Calculated properties

a-InGaZnO4 obtained at a quenching rate of 270 K ps⁻¹, O atom (neighbours Ga at 1.88 Å (which has 3 O), Zn at 2.07 Å (4 O), In at 2.34 Å (6 O), In at 2.39 Å (5 O); 2.88 Å from the defect) at an O vacancy holding one H (charge +1; as H on metal; the missing O was bonded to 1 In and 2 Ga; nearest metals Ga at 1.8 Å, Ga at 2.0 Å, In at 2.5 Å, In at 3.2 Å and Zn at 3.2 Å) by r2SCAN (remark: such values missed their lab check; a learned potential made the glass; includes a lasting rearrangement of the glass) -> nuclear quadrupole coupling constant C_Q of ¹⁷O -3.45 MHz, electric-field-gradient (EFG) asymmetry η 0.31